Computed values

coincidence interface of Ir(111) with TiN(001), 16:11 surface unit cells, twist angle 4.3°, in-plane strain in TiN of 3.6% and 0.3%; DFT-r2SCAN (remark: an idealized interface; the partner is strained, as a thick film wouldn't be; a lower structure may exist); shortest Ir-N distance across the interface: 2.13 Å; shortest Ir-Ti distance across the interface: 2.52 Å